First-principles data

CsBiTe in P4/nmm; PBE with spin-orbit coupling; E_g (PBE+SOC) 0.00 eV